formula, case, method, remark, mean energy of the lowest majority-spin Ta d level in the conduction band above the valence band edge [eV], bottom edge of the lowest Ta d level (majority spin) in the CB relative to the VBM [eV], top of the lowest majority-spin Ta d level in the conduction band above the valence band edge [eV], occupied fraction of the lowest Ta d-derived majority-spin level inside the conduction band [%], Ta character of the lowest majority spin Ta d-derived conduction-band level [%]
Ta_Ga-doped α-Ga2O3 (R-3c) at 6.25% Ga-site occupancy (2.6×10^21 cm^-3), "periodic dopants in the neutral charge state, lattice vectors of the r2SCAN-relaxed undoped host, spin-orbit effects omitted", LAK on r2SCAN geometries, "not checked against measurements; dopant states pin the Fermi level, so the carrier count is an estimate", 4.76, 4.67, 4.84, 87, 76